Task: estimate the PBEsol ΔSCF on r2SCAN geometries result for Al on Mg's site next to F on O's site in MgO (Fm-3m) (charge 0, atom: F with 5 Mg at 1.81 to 2.36 Å, part of the defect) (remark: such values missed their lab check, which had only other elements).
Answer: F 1s core-level binding energy shift relative to substitutional F on the O site in charge state +1 -2.13 eV

Task: estimate the DFT (r2SCAN) result for the N-terminated rock-salt TaN(111) / C11b MoSi2(110) junction (listed from the bottom up, matched at 7:3 surface cells, strained by up to 2.6%, each crystal's close-packed rows turned from the last one's by 19°) (remark: an idealized interface; a layer is distorted or partly rebuilt).
Answer: net Bader charge on the lower TaN per unit interface area 3.2 e/nm² and upper-MoSi2 net Bader charge per unit area -3.2 e/nm²

Q: What does r2SCAN-D4//ωB97X-D3(BJ) give for the gas-phase oxidative addition Cu(hfac) + CH3CH2I → Cu(C2H5)(hfac)I (hfac: hexafluoroacetylacetonate) (remark: the same calculation in ωB97M-V missed its lab check on activation energies; backside and radical paths weren't searched)?
A: The activation enthalpy at 298 K relative to the separated reactants on the singlet surface is -93.6 kJ/mol.

Q: What does r2SCAN+rVV10 with HSE06 band edges + a hydrogenic model with r2SCAN's band mass give for a Ca_Bi center in rhombohedral Bi2Se3 (in the growth that favours it most, with chemical potentials relative to the elements of -4.65 eV for Ca and -1.09 eV for Bi) (remark: not checked against measurements)?
A: The formation energy at the VBM for charge state 0 is 0.73 eV.

Q: What does PBEsol on HSE06 geometries give for N on O's site next to Sr on Hf's site in HfO2 (Pca21) (charge 0, spin 1/2, on the O site with 3 Hf at a mean 2.10 Å, about C1 symmetry, nucleus: N with 1 O at 1.38 Å, 2 Hf at 2.16 to 2.17 Å and 1 Sr at 2.71 Å, part of the defect and with the most spin) (remark: the electron may be partly the host's own)?
A: The isotropic hyperfine parameter A_iso of ¹⁴N is 17.6 MHz, the dipolar hyperfine coupling T of ¹⁴N (A∥ = A_iso + 2T) is 34.7 MHz, the CQ(¹⁴N) is -6.16 MHz and the Voronoi spin population of the atom is 0.668 electrons.

Task: estimate the DFT (r2SCAN) result for As on Ga's site in zinc-blende GaP (F-43m) (net spin 0 μB at charge 0 and 1 μB at charge -1) (remark: other motions may carry the capture; the carrier changes its orbital on the way; from an extrapolated curve; such barriers missed their lab check, and real ones can be far lower).
Answer: Marcus barrier height for hole trapping at the defect with charge -1 0.92 eV

Task: estimate the PW6B95-D3(BJ)//ωB97X-D3(BJ) result for the protonolysis reaction Sc(CH3O)2Cl(g) + CH3OH(g) → Sc(CH3O)3(g) + HCl(g) (remark: the same calculation in ωB97M-V missed its lab check on transition metals' reaction enthalpies).
Answer: H(products) − H(reactants) at 298 K 44.9 kJ/mol

Q: What does harmonic transition-state theory on rev-vdW-DF2 give for the elementary step Co(CH2CHCH2)(CO)3* → Co(CH2CHCH2)(CO)2* + CO* on CoSi(100) (Co/Si termination) precovered with 2.6 N(CH3)2 per nm² (1.56 nm² cell) (remark: this method missed its lab check on clean surfaces' barriers; may be too fast, as any rise to the separated fragments isn't counted)?
A: The base-10 logarithm of the reaction probability per incident gas molecule at 300 °C, if not blocked by the layer is 0.0.

Task: estimate the harmonic transition-state theory on optB88-vdW//rev-vdW-DF2 result for the reaction SiCl2OCH3* → CH3O* + SiCl2* on Si-terminated ZrSi2(021) (axes c < a < b) (remark: the same calculation in rev-vdW-DF2 missed its lab check on barriers).
Answer: log₁₀ of the forward rate constant kf (s⁻¹) at 200 °C 1.6, log₁₀ of the forward rate constant kf (s⁻¹) at 300 °C 3.5, log₁₀ of the forward rate constant kf (s⁻¹) at 400 °C 4.9 and common logarithm of the rate constant of the back reaction in s⁻¹ per site, at 300 °C and unit coverages 1.9

Q: What does DFT (r2SCAN) give for the (32-51) TB in h.c.p. Zr (remark: not checked against measurements; r2SCAN puts another bulk phase lower; may depend on the cell's size)?
A: The W_sep (to plain, relaxed crystal faces) is 2.94 J m⁻².

Q: What does optB86b-vdW give for a bilayer of α-In2Se3-type Al2Se3 (fourfold side up) on α-In2Se3-type Al2Se3 (fourfold side down) sliding from AbBcA BaCcB to AbBcA CbAaC stacking (sites lettered from the bottom, anions in capitals) (remark: not checked against measurements)?
A: The lattice parameter fixed to that of the isolated monolayer is 3.761 Å, the change in the vacuum-to-vacuum electric potential difference, top minus bottom is -48.7 mV, the switchable P_2D (half the absolute change in vertical dipole per area) is 0.216 pC/m, the single-layer 2D elastic constant C11 is 99.7 N/m and the single-layer 2D elastic constant C12 is 30.5 N/m.

Task: estimate the r2SCAN-D4/SMD//B3LYP-D4 with no outer waters and a literature proton hydration energy result for the aqueous-phase reaction Ca(C2H6O7P2)(H2O)5 + H2O → Ca(C2H5O7P2)(H2O)6⁻ + H⁺ (ligand, in any protonation state: 1-hydroxyethane-1,1-diphosphonate) (remark: the same calculation in ωB97M-V/SMD missed its lab check; the method's mean absolute error on like measurements is 4.0 log units).
Answer: pKa value at 25 °C 9.4

Q: What does DFT (r2SCAN) give for interstitial Rh in TaSi2 (P6222)?
A: The Bader charge on Rh is -2.57 e, the Rh site moment, m(Rh) is 0 Bohr magnetons, the relaxation volume is 21.2 Å^3, the nearest Rh–Si separation is 2.19 Å and the nearest Rh–Ta separation is 2.74 Å.

Task: estimate the DFT (r2SCAN) result for interstitial H near the interface of amorphous Al2O3 on β-Ga2O3(-201) (4.2 Å into the amorphous Al2O3 from interface 2, bonded to 1 O at charge +1, bonded to 2 Al at charge -1, Fermi level at the VBM of β-Ga2O3, against H2 molecules) (remark: one site in one model; not checked against measurements).
Answer: formation energy (q = +1) -3.08 eV and formation energy (q = 0) 2.30 eV

Q: What does LAK ΔSCF on r2SCAN geometries give for a hydroxyl's O at an O vacancy holding two H (charge +2) in non-crystalline In-Zn oxide of metal composition In:Zn = 1:3 (remark: a learned potential made the glass)?
A: The 1-standard-deviation spread of the O 1s XPS chemical shift over 7 sites is 0.32 eV.

Task: estimate the hybrid DFT (HSE06) result for the (Al_Ti + Mg_Ti) complex in rutile (TiO2) (charge 0, spin 1/2, about C1 symmetry, nucleus: O with 1 Ti at 1.80 Å, 1 Al at 1.85 Å and 1 Mg at 2.04 Å, 2.5 Å from the atom with the most spin) (remark: a lower, rearranged state exists).
Answer: isotropic hyperfine interaction with the oxygen-17 nucleus 1.86 MHz, electron–nuclear dipolar coupling constant T for ¹⁷O (A∥ = A_iso + 2T) -5.19 MHz, nuclear quadrupole coupling constant of ¹⁷O 1.68 MHz, η 0.49, Voronoi spin population of the atom 0.030 electrons and integrated p spin density inside the atomic PAW sphere 0.027 electrons

Task: estimate the DFT (r2SCAN) result for NiAl (Pm-3m) (in tension along [210], other stresses relaxed).
Answer: initial modulus of elasticity 169 GPa

Task: estimate the LAK + Landauer transport result for Zn at the Σ7 (321)[-111] symmetric tilt grain boundary in fcc Cu (substituting for Cu, 1.05 solute atoms per nm²) (remark: the same calculation in r2SCAN missed its lab check on pure metals' clean boundaries; may not be converged).
Answer: added area-specific resistance vs. the undoped boundary -0.011 fΩ m², resistance-area product 0.151 fΩ m², mean electron reflection probability 14.7 % and area-normalized Landauer conductance 0.9741 ×10¹⁵ S/m²

Q: What does DFT (PBEsol) give for S at the coincidence-site interface formed by Ir(111) and wurtzite-type AlN(000-1) with N termination (one solute atom per 0.77 nm², matched at 4:3 surface cells, rotated by 30°, AlN strained by 1% and 1%) (remark: not checked against measurements; an idealized interface, with no sites tried inside the AlN)?
A: The E_seg at the most favorable segregation site, relative to a substitutional site in bulk Ir (negative if bound) is -2.48 eV.

Q: What does DD-PBE0 on HSE06 geometries give for the (Sn_Ga + O_i) complex in beta-Ga2O3 (C2/m) (charge 0, spin 1/2, on the Ga site with 6 O at a mean 2.00 Å, about C1 symmetry, nucleus: Sn with 7 O at 2.04 to 2.20 Å, part of the defect, 2.2 Å from the atom with the most spin) (remark: this charge is never the stable one)?
A: The Voronoi spin population of the atom is -0.010 electrons.

Q: What does r2SCAN+rVV10 give for a 2-atom Mg cluster on bare C54-TiSi2(001) (lowest form found, unreacted with the surface) (remark: this method missed its lab check; rests on an intact structure that is metastable against reacting with the surface; the thin slab distorts; the surface is metastable, as it has a lower form)?
A: The energy gain per atom on clustering of isolated adatoms (positive if clustering is favorable) is 0.22 eV, the detachment energy of one atom to an isolated adatom is 0.43 eV, the formation energy per metal atom (reference: bulk metal) is 0.36 eV and the mean adsorption energy per atom relative to free atoms (positive = exothermic) is 1.46 eV.

Task: estimate the LAK on r2SCAN geometries result for an O atom (bonded to 1 In and 2 Ga at 1.80 to 2.09 Å) in non-crystalline In-Ga oxide of metal composition In:Ga = 3:1 (defect-free, quenched sample 7) (remark: such values missed their lab check; a learned potential made the glass).
Answer: C_Q(¹⁷O) 3.60 MHz

Q: What does HSE06-D3(BJ)//r2SCAN+rVV10 give for the reaction N-SiH(NH2)2* + NH3 → N-Si(NH2)3* + H2 (co-reactant's ligand exchange; following N-H* + SiH2Cl2 → N-SiH2Cl* + HCl and then N-SiH2Cl* + NH3 → N-SiH2(NH2)* + HCl and then N-SiH2(NH2)* + NH3 → N-SiH(NH2)2* + H2; the grafted Si is bonded to one NH of the surface) on β-Si3N4(0001) functionalized with 6.0 NH2 and 6.0 NH per square nanometer (1.50 nm² cell) (remark: r2SCAN+rVV10 missed its lab check on barriers; a higher saddle may lie on the way)?
A: The energy barrier relative to the adsorbed reactants is 1.66 eV, the ΔE‡ relative to separated reactants is 1.29 eV and the reverse activation barrier Ea,r with respect to the adsorbed products is 1.79 eV.

Task: estimate the DFT (r2SCAN) result for the (Mg_In + Si_In) complex in cubic InP (F-43m) (in its lowest form at each charge).
Answer: P_min (q = 0), lowest principal value of the elastic dipole tensor Pij (P > 0 for expansion) -8.9 eV, intermediate principal elastic dipole component, charge 0 (sign convention: positive = expansive) -8.6 eV and largest eigenvalue of the defect force-dipole tensor at charge 0 (positive when the defect expands the lattice) -8.0 eV